Calculated properties

At the r2SCAN on r2SCAN+rVV10 geometries level, a surface W atom (bonded to H and 10 W; level with the adsorbate-free surface's top heavy atom; one of 2 alike) beside the adsorbed product of the step C5H5* → C5H4* + H* (earlier: Cp is adsorbed alone) on bare W(110) surface (surface coverage 0.88 nm⁻²) (remark: the product may have lower forms) shows a net Bader charge of the tungsten atom in the ground state of 0.12 e, a Q_Bader of W (final state, incl. core-hole charge) of -0.47 e and a range of initial-state W 4f7/2 core-level shifts among like atoms (max − min) of 0.10 eV.